Calculated properties

Task: estimate the Boltzmann equation in the hybrid HSE06 result for NiCo₂(AsO₄)₂ (C2/m) (temperature: 300).
Answer: HSE06-BTE average phonon linewidth normalized by frequency at 300 K 1.73 % and HSE06 BTE fraction of phonon thermal conductivity arising from intermode tunneling at 300 K 3.93 %

Q: What does Boltzmann equation in the hybrid HSE06 give for Pb₃Sb₄O₉ (R3) (temperature: 300)?
A: The HSE06-BTE average phonon linewidth normalized by frequency at 300 K is 14.09 %.

Task: estimate the Boltzmann equation in the hybrid HSE06 result for copper magnesium oxide (CuMg₅O₆) (C2/m).
Answer: HSE06-BTE average phonon linewidth normalized by frequency at 300 K 1.43 %

Q: What does Boltzmann equation in the hybrid HSE06 give for cesium lead oxide (Cs₂Pb₂O₃) (I2₁3) (temperature: 300)?
A: The HSE06-BTE average phonon linewidth normalized by frequency at 300 K is 8.92 %.